At the RPBE//r²SCAN+rVV10 level, Cu(110) + 8.4 Br/nm² (adsorbed on the bare surface) (0.72 nm² surface cell) (remark: r2SCAN+rVV10 missed its lab check on level shifts) shows a vacuum level relative to the Fermi level of 5.01 eV and a change in work function from the unmodified surface of 0.71 eV.

According to rev-vdW-DF2, CN adlayer on Al-terminated Al<sub>3</sub>Ta(110) (surface cell area 1.4 nm²) has a Φ at 0.7 adsorbates per nm² of 4.11 eV and a Δq<sub>Bader</sub> per adsorbate (mean, negative for electron gain) at 0.7 nm⁻² of -1.87 e.